Calculated properties

When monoclinic Mg1 Sn5 Te6 (C2/m) is calculated with rVV10 (remark: doubtful: the gap is so narrow that the bands may be inverted), the CBM effective mass is 0.21 m_e.